First-principles data

We ran r2SCAN+rVV10 on a neutral silver monovacancy (v_Ag) in orthorhombic Cs12Ag5BiCuV5Te20Se4 (No. 22) and found that its change in net magnetic moment per vacancy is 0.84 μB.